First-principles data

Formula; Case; Functional; Carbon–carbon bond distance in the defect centre (cell of 64 sites, Brillouin zone sampled at one point) [angstrom]
CuAu-type In0.5Ga0.5As; carbon dopant on an arsenic site adjacent to a carbon dopant on an arsenic site (C_{As}–C_{As}), ordered alloy with In and Ga on alternating (001) layers, whereas the actual alloy is largely random, charge +2, local symmetry C1; HSE06 at r2SCAN's lattice; 1.250